Simulation summary

HISS run on zinc-blende Si0.5Ge0.5, interstitial H next to C on the Si site (H_i–C_Si), atomically ordered alloy, net magnetization 1 μB/cell (q = 0), 0 μB/cell (q = -1), metastable structure at q = -1 (remark: the same atoms are lower as another defect) finished: mass-weighted lattice relaxation ΔQ between the 0 and -1 charge states = 2.64 amu^½ Å, maximum atomic displacement between charge states 0 and -1 = 0.24 Å
r2SCAN run on monoclinic hafnium oxide in P21/c, interstitial F next to Ba on the Hf site (F_i–Ba_Hf), charge -1, on the O site with 3 Hf at 2.04 to 2.14 Å, atom: F with 3 Hf at 2.15 to 2.67 Å, 6 O at 2.26 to 2.75 Å and 1 Ba at 2.42 Å, part of the defect finished: ground-state q_Bader(F) = -0.80 e
HSE06 + one-dimensional multiphonon theory run on bixbyite indium oxide in Ia-3, Re on the In site (ReIn), In site, CN = 6 (O), d_avg = 2.18 Å, M = 2 μB (q = +2), 3 μB (q = +1), metastable at q = +2 (remark: other routes probably dominate; such values missed their lab check badly, and real capture can be far faster) finished: direct multiphonon electron capture cross-section at 300 K, charge state +2 = 9.7e-17 cm², direct multiphonon electron capture cross-section at 150 K, charge state +2 = 2.1e-16 cm², direct multiphonon electron capture cross-section at 450 K, charge state +2 = 5.8e-17 cm², Cn (300 K, direct multiphonon capture, defect charge q = +2 before capture) = 2.4e-09 cm³/s, thermal activation energy of σn near 300 K, electron capture at q = +2 = -0.03 eV
PBEsol run on lone Nb adatom on pristine Si(100) (asymmetric dimers, p(2×2) periodicity) (remark: the same calculation in r2SCAN+rVV10 missed its lab check on barriers; assumes that the spin changes freely along the path) finished: lowest-barrier direction's hop activation energy = 2.199 eV
ωB97M-V//ωB97X-D3(BJ) run on reaction of Ga(C2H5)(OH)2 with H2O to form Ga(OH)3 and C2H6 in the gas phase finished: enthalpy change of the reaction at 298 K = -60.7 kJ/mol, free enthalpy of reaction ΔrG at 100 °C and 1 bar = -57.0 kJ/mol, free enthalpy of reaction ΔrG at 200 °C and 1 bar = -56.4 kJ/mol, free enthalpy of reaction ΔrG at 300 °C and 1 bar = -55.8 kJ/mol, free enthalpy of reaction ΔrG at 400 °C and 1 bar = -55.2 kJ/mol
r2SCAN run on wurtzite aluminum nitride, interstitial N next to Sc on the Al site (N_i–Sc_Al), in the q = -3 charge state finished: Bader charge of one N atom 1.1 Å from the defect center = -2.30 e, Bader charge of one N atom 1.9 Å from the defect center = -2.22 e, Bader charge of one N atom 2.0 Å from the defect center = -2.23 e, ⟨q_Bader⟩ over 2 Al atoms at 2.2 Å from the defect centre = 2.41 e, ⟨q_Bader⟩ over 2 Al atoms at 2.3 Å from the defect centre = 2.41 e, Bader charge of one N atom 2.6 Å from the defect center = -2.39 e
rev-vdW-DF2 run on dissociation of adsorbed C2H2 into adsorbed CHC and H on Al/Rh-terminated RhAl(110) with 15.8 preadsorbed Al atoms per nm², A = 1.01 nm² (remark: this method missed its lab check on clean surfaces' barriers; the surface itself rearranges) finished: activation energy from the adsorbed reactant = 1.69 eV, transition-state energy referenced to the vapor-phase reactant = -0.29 eV, ETS(covered) − ETS(clean), both relative to the gas phase = 0.60 eV
RPBE//r²SCAN+rVV10 run on SnF4(001), reaction Sn* + DME(g) → Sn(DME)* (DME = 1,2-dimethoxyethane) at a top Sn atom (originally bonded to 6 F), 1.65 nm² cell (remark: not checked against measurements) finished: ΔE_rxn for the ligand-uptake step = -0.40 eV
PBEsol + spin-orbit coupling + Landauer transport run on Ag segregated at the fcc Ir Σ5 (310)[001] symmetric tilt GB, occupying Ir lattice sites, 1.07 solutes per nm² (remark: the same calculation in r2SCAN missed its lab check on pure metals' clean boundaries; may not be converged) finished: change in specific resistance relative to the clean grain boundary = -0.017 fΩ m², areal resistance = 0.809 fΩ m², mean probability of electron backscattering at the interface = 61.2 %, conductance per area from the Landauer formula = 0.7570 ×10¹⁵ S/m²
HSE06 run on an As vacancy near the interface of pseudomorphic In0.5Ga0.5P on GaAs(001), 2.1 Å into the GaAs from interface 1, at a site bonded to 4 Ga (remark: one site in one model; includes a wider rearrangement of the stack; this method missed its lab check) finished: effective correlation energy U_eff at charge state -1 = 0.59 eV
optB88-vdW//rev-vdW-DF2 run on reaction MoO2(acac)2* + O* → MoO2(CH3C(O)CC(CH3)O)(acac)* + OH* on Mo(110) precovered with 4.6 O per nm², 1.75 nm² cell, acac: acetylacetonate (remark: the same calculation in rev-vdW-DF2 missed its lab check on clean surfaces' barriers) finished: reaction barrier referenced to the separately adsorbed reactants = 1.36 eV
transition-state theory with Eckart tunneling on CCSD(T)//ωB97X-D3(BJ) (ωB97X-V for some structures) run on the gas-phase addition WOF4 + HF → W(OH)F5 (remark: not checked against measurements; may be far slower at low pressure; its basis overbinds saddles with such heavy atoms, so the barrier is probably too low) finished: log10 of the high-pressure-limit rate constant (cm³ molecule⁻¹ s⁻¹) at 100 °C = -23.7, log10 of the high-pressure-limit rate constant (cm³ molecule⁻¹ s⁻¹) at 200 °C = -21.5, log10 of the high-pressure-limit rate constant (cm³ molecule⁻¹ s⁻¹) at 300 °C = -20.0, log10 of the high-pressure-limit rate constant (cm³ molecule⁻¹ s⁻¹) at 400 °C = -19.0
optB88-vdW//rev-vdW-DF2 run on the reaction Me-amd* → CH3NC(CH3)NCH2* + H* on Ru(10-15) precovered with 3.0 O per nm², 1.35 nm² cell, Me-amd: N,N'-dimethylacetamidinate (remark: the same calculation in rev-vdW-DF2 missed its lab check on clean surfaces' barriers) finished: activation energy from the adsorbed reactant = 0.67 eV, reverse reaction barrier with respect to separately adsorbed products = 0.59 eV, ETS(covered) − ETS(clean), both relative to the gas phase = 0.25 eV
r2SCAN run on P-4m2 phase of Si3Ge with arsenic substituted for 1.04% of its silicon atoms (3.8×10²⁰ dopants per cm³), ordered alloy host, neutral periodic dopants, site surrounded by 2 Si and 2 Ge, undoped r2SCAN lattice kept, Wyckoff site symmetry mm2, no SOC (remark: not checked against measurements; another form is close in energy, and other methods may prefer it) finished: root-mean-square matrix element for electron scattering by dopants, multiplied by the cell volume, at wavevector transfer 0.57 Å⁻¹ and 0.21 eV from the band edge = 18 eV Å³
r2SCAN run on rhodium in Fm-3m, pure shear stress on the (110) plane in the [1-10] direction (remark: run without spin, though a magnetic state lies lower at the highest stress; past the first instability in r2SCAN) finished: lowest phonon frequency at 17.5% shear strain (small-supercell wavevectors, translational modes excluded, negative if imaginary) = -0.84 THz, lowest phonon frequency at 21% shear strain (small-supercell wavevectors, translational modes excluded, negative if imaginary) = -2.75 THz
binary-encounter-Bethe (BEB) theory on G0W0 levels//ωB97X-D3(BJ) run on gaseous RuBr(CO)2, name: bromodicarbonylruthenium (remark: not checked against measurements) finished: total electron ionization cross section at 70 eV = 15.7 Å², total electron ionization cross section at 100 eV = 15.5 Å², total electron ionization cross section at 200 eV = 12.6 Å², total electron ionization cross section at 500 eV = 7.58 Å², total electron ionization cross section at 1000 eV = 4.65 Å²